Formula	Symmetry	Method	Result
CeTh2O6	#71	r2SCAN	relative coherence contribution to the lattice thermal conductivity at 300 K (r2SCAN) 7 %; κph anisotropy ratio (max/min, 300 K, r2SCAN-BTE) 1.13; lattice thermal conductivity along the least conductive direction at 300 K (BTE, r2SCAN) 9.12 W/(m·K); average frequency-normalised phonon broadening at 300 K at the r2SCAN level 2.2 %; LTC in the direction of easiest heat flow at 300 K from the phonon Boltzmann equation at the r2SCAN level 10.29 W/(m·K); Λ at κ_cum/κL = 0.5 (r2SCAN phonon BTE, 300 K) 20.7 nm
orthorhombic ZnSb	Pbca	r2SCAN	relative coherence contribution to the lattice thermal conductivity at 300 K (r2SCAN) 6 %; average frequency-normalised phonon broadening at 300 K at the r2SCAN level 4.6 %; LTC in the direction of easiest heat flow at 300 K from the phonon Boltzmann equation at the r2SCAN level 2.74 W/(m·K); Λ at κ_cum/κL = 0.5 (r2SCAN phonon BTE, 300 K) 102.8 nm; r2SCAN-BTE orientationally averaged lattice thermal conductivity at 300 K in the isotopically pure limit 2.55 W/(m·K); four-phonon scattering rate of heat-carrying phonons normalized to their total rate at 300 K (Boltzmann equation, r2SCAN functional) 9 %
BaCuSi2P3	#11	r2SCAN	relative coherence contribution to the lattice thermal conductivity at 300 K (r2SCAN) 6 %; κph anisotropy ratio (max/min, 300 K, r2SCAN-BTE) 1.66; lattice thermal conductivity along the least conductive direction at 300 K (BTE, r2SCAN) 1.26 W/(m·K); average frequency-normalised phonon broadening at 300 K at the r2SCAN level 1.7 %; LTC in the direction of easiest heat flow at 300 K from the phonon Boltzmann equation at the r2SCAN level 2.09 W/(m·K); Λ at κ_cum/κL = 0.5 (r2SCAN phonon BTE, 300 K) 12.8 nm
SrGeOSe2	#19	r2SCAN	relative coherence contribution to the lattice thermal conductivity at 300 K (r2SCAN) 14 %; κph anisotropy ratio (max/min, 300 K, r2SCAN-BTE) 1.77; lattice thermal conductivity along the least conductive direction at 300 K (BTE, r2SCAN) 0.84 W/(m·K); average frequency-normalised phonon broadening at 300 K at the r2SCAN level 2.4 %; LTC in the direction of easiest heat flow at 300 K from the phonon Boltzmann equation at the r2SCAN level 1.49 W/(m·K); Λ at κ_cum/κL = 0.5 (r2SCAN phonon BTE, 300 K) 10.9 nm